r2SCAN+rVV10 run on Rb2TlPuSe4 (P2/m) finished: 4p orbital population per Rb atom (occupied states) = 6.0, band center ε_4p − E_F of occupied Rb states = -11.35 eV, 6s orbital population per Tl atom (occupied states) = 1.4, band center ε_6s − E_F of occupied Tl states = -5.58 eV, 6p orbital population per Tl atom (occupied states) = 1.3, 6d orbital population per Pu atom (occupied states) = 2.2